Mn$_{13}$Si$_{3}$ (space group P4mm), (100) facet, top layer 4 Mn, then Mn$_{3}$Si
functional: r2SCAN meta-GGA
electron work function: 3.93 eV

Sr$_{3}$CuIrO$_{6}$ (space group C2/c), neutral Vac$_{Cu}$ defect, Cu-rich
functional: r2SCAN meta-GGA
defect formation energy without geometry optimisation: 2.16 eV
variation of the total magnetic moment: 1 μB

ternary skutterudite Rh$_{2}$Ge$_{3}$Se$_{3}$, H$_{i}$ defect
functional: r²SCAN with HSE06 band edges
(1+/1-) defect level above the top of the valence band: 0.18 eV
(1+/1-) defect level below the bottom of the conduction band: 0.79 eV

ZnPdF$_{6}$ (space group R-3), (0001) facet, top layer half a plane of Zn, then 3 F
functional: r2SCAN meta-GGA
E − E$_{VBM}$ of occupied surface states: 0.97 eV
mean of the two principal surface stresses (tension positive): -1.1 N/m

CuWO$_{3}$F$_{2}$ (space group P2$_{1}$/m), neutral Vac$_{W}$ defect, W-rich
functional: r2SCAN meta-GGA
formation energy: 13.95 eV

Al0.25Ti0.75B2 (space group P6/mmm), random alloy
functional: r2SCAN meta-GGA
average aluminum–boron nearest-neighbour (NN) separation: 2.37 Å
average titanium–boron nearest-neighbour (NN) separation: 2.38 Å

SrAu$_{2}$Si$_{2}$ (space group I4/mmm), dilute B$_{Si}$ defect
functional: r2SCAN meta-GGA
enthalpy of solution at saturation: 2.00 eV
volume change: -10.4 Å³ per solute atom

Li$_{4}$TaNb$_{3}$O$_{12}$ (space group R3), Cr$_{Li}$ defect, site 3a at 0 0 0.5
functional: r²SCAN with HSE06 band edges
remark: further charges may be stable
(2+/1+) defect level above the top of the valence band: 4.28 eV
(2+/1+) defect level below the bottom of the conduction band: 0.75 eV

Rb$_{3}$PdH$_{5}$ (space group P4/mbm), Vac$_{H}$ defect, site 2b at 0 0 0.5
functional: r²SCAN with HSE06 band edges
remark: further charges may be stable
unpaired electron number in the q = +1 state: 0.00
unpaired electron number in the q = 0 state: 1
unpaired electron number in the q = -1 state: 0.00

Cu2HgSnTe3S (space group Cm), neutral Cu vacancy, Cu-rich
functional: r²SCAN+rVV10
defect formation energy without geometry optimisation: 0.55 eV
variation of the total magnetic moment: 0.0 μB

TaSiAs (space group P4/nmm), dilute limit of Nb doping
functional: r2SCAN meta-GGA
remark: it replaces Ta; with a chemical potential of -1.39 eV for the replaced atom
impurity solution energy relative to its pure element: -1.69 eV

rock-salt BaS (space group Fm-3m), P on S's site
functional: r²SCAN+rVV10 with HSE06 band edges
remark: further charges may be stable
unpaired electron number in the q = +3 state: 0.00
unpaired electron number in the q = 0 state: 1
unpaired electron number in the q = -1 state: 0.00

Eu$_{4}$OBr$_{6}$ (space group P6$_{3}$mc), Eu diffusion via vacancies, ion charge: 2, path: the easiest
functional: r²SCAN+rVV10 on a learned potential's paths
diffusion energy barrier: 1.78 eV

wurtzite aluminum nitride (space group P6$_{3}$mc), Ga$_{Al}$–B$_{Al}$ center
functional: r2SCAN meta-GGA
lowest energy found at a separation of 4.37 Å relative to the nearest-neighbor pair (charge state 0): 0.08 eV

Li4NpO5 (space group I4/m), (001) surface, ending in Li4NpO5 over Li4NpO5, from the bulk band edges
functional: HSE06 hybrid DFT
CBM depth below vacuum: 1.84 eV

zinc blende gallium arsenide, W$_{Ga}$ defect
functional: r²SCAN with HSE06 band edges
ZPL position for hole capture by a center of charge 0: 0.88 eV
reorganization energy for hole capture by the q = 0 defect: 0.08 eV
luminescence band maximum for radiative capture of a hole by the defect with charge 0: 0.79 eV
spectral width of the emission at T = 300 K (h⁺ capture, initial q = 0): 0.16 eV

BAs, F migration by the interstitial mechanism, zinc-blende, charge -1
functional: CCSD(T) embedded in RPA+
remark: The region's orbitals weren't clearly set apart from the rest in both structures, so the two regions may not be alike; this method missed its lab check
migration energy barrier for 3D percolation: 0.85 eV

KAuS$_{5}$ (space group Ibam), H$_{i}$ defect
functional: HSE06 hybrid DFT
(1+/0) defect level above the top of the valence band: 1.01 eV
(1+/0) defect level below the bottom of the conduction band: 1.61 eV
(0/1-) defect level above the top of the valence band: 1.34 eV
(0/1-) defect level below the bottom of the conduction band: 1.27 eV

Sr2P2S6 (space group P21/c), Br on S's site, site 4e at 0.36 0.5 0.26, in the growth that favours it most
functional: r²SCAN with HSE06 band edges
defect formation energy ΔH$_{D}$,q (q = +1, E$_{F}$ = E$_{V}$): -0.59 eV
defect formation energy ΔH$_{D}$,q (q = 0, E$_{F}$ = E$_{V}$): 1.54 eV
defect formation energy ΔH$_{D}$,q (q = -1, E$_{F}$ = E$_{V}$): 3.76 eV

strontium aluminate (SrAl$_{2}$O$_{4}$) (space group P6$_{3}$), Cr$_{Al}$ defect, site 6c at 0.02 0.34 0.31
functional: r²SCAN with HSE06 band edges
ZPL position for hole capture by a center of charge 0: 3.54 eV
reorganization energy for hole capture by the q = 0 defect: 1.61 eV
mean phonon energy E$_{ph}$ for capture of a hole by the 0 charge state: 70 meV
Huang–Rhys factor (lower bound) for hole capture in the 0 charge state: 22.9
classical NMP hole-capture barrier (initial charge state 0): 0.58 eV
luminescence band maximum for radiative capture of a hole by the defect with charge 0: 1.93 eV

RbFeS$_{2}$ (space group Immm), (010) facet, top layer S, then Rb$_{2}$Fe$_{2}$S$_{2}$, from the bulk band edges
functional: HSE06 hybrid DFT
CBM depth below vacuum: 3.31 eV

Ta$_{4}$CoP (space group P4/mcc), (100) facet, top layer half a plane of P, then Ta
functional: r2SCAN meta-GGA
mean of the two principal surface stresses (tension positive): 1.3 N/m

CaYCuTe$_{3}$ (space group P2$_{1}$/m), (001) facet, top layer 2 Te, then Y
functional: r²SCAN+rVV10
mean of the two principal surface stresses (tension positive): 0.7 N/m

antimony(III) telluride (Sb$_{2}$Te$_{3}$) (space group C2/m)
functional: r²SCAN+rVV10
formation energy from the elements: -0.09 eV atom⁻¹
experimental value: Sb2Te3 (rhombohedral, R-3m): formation enthalpy -56.5 kJ/mol (298 K)

CsCoCl$_{3}$·2H$_{2}$O (space group Pcca), (100) facet, top layer CsCl, then H, from the bulk band edges
functional: r²SCAN+U
ionization potential (IP): 6.11 eV

alpha-SnO (space group #129), neodymium replacing tin, Δμ at the growth limit of lowest defect ΔH_f
functional: r²SCAN+rVV10 with HSE06 band edges
remark: further charges may be stable
defect formation energy ΔH$_{D}$,q (q = +1, E$_{F}$ = E$_{V}$): 1.71 eV
defect formation energy ΔH$_{D}$,q (q = 0, E$_{F}$ = E$_{V}$): 1.97 eV

C$_{16}$H$_{8}$F$_{4}$N$_{2}$S$_{2}$ (space group P2$_{1}$/c), O$_{F}$ defect, site 4e at 0.17 0.05 0.11
functional: r²SCAN+rVV10 with HSE06 band edges
unpaired electron number in the q = 0 state: 1
unpaired electron number in the q = -1 state: 0.00

monoclinic gallium(III) oxide, Hf$_{Ga}$–Fe$_{Ga}$ center
functional: HSE06 hybrid DFT
remark: shallow levels aren't counted
highest stable charge state: 1 e
lowest stable charge state: 0 e

η-Cu$_{2}$In, (21-30) facet, top layer half a plane of Cu, then CuIn
functional: r2SCAN meta-GGA
mean of the two principal surface stresses (tension positive): 1.9 N/m

CoPO$_{3}$F·3H$_{2}$O (space group P-1), (11-1) facet, top layer 2 H, then half a plane of O, half a plane of O and PO$_{2}$FH$_{2}$, from the bulk band edges
functional: r²SCAN+U+rVV10
CBM depth below vacuum: 2.50 eV

Y4N2Te3 (space group P21/c), (001) surface, ending in Te over 2 Te, from the bulk band edges
functional: r²SCAN+rVV10
CBM depth below vacuum: 3.49 eV

Si$_{2}$(CN$_{2}$)N$_{2}$ (space group Aea2), Si$_{i}$ defect
functional: HSE06 hybrid DFT
(4+/2+) defect level above the top of the valence band: 0.36 eV
(4+/2+) defect level below the bottom of the conduction band: 5.43 eV
(2+/0) defect level above the top of the valence band: 2.36 eV
(2+/0) defect level below the bottom of the conduction band: 3.43 eV
(0/1-) defect level above the top of the valence band: 3.41 eV
(0/1-) defect level below the bottom of the conduction band: 2.38 eV